α-AlF3(01-12) at its fivefold site, ligand transfer F* + SiCl4 → Cl* + SiFCl3, which hands Cl to a top Al atom (originally bonded to 5 F; already with 1 Cl in place of as many F), 1.92 nm² cell by rev-vdW-DF2//r²SCAN+rVV10 (remark: not checked against measurements; other bonds change too; the ligand ends on another atom) => ΔE (separated reactants → separated products) -0.14 eV, E_des(product) -0.12 eV